First-principles data

## Ba3Nb2O9Sr in P-3m1, no. 164, applied [0001]–[11-20] shear of +4.5%
LDA results
calculated bandgap: 2.79 eV

## Pd2Pt7 in P-62m, no. 189
HSE06 results
calculated bandgap: 0.00 eV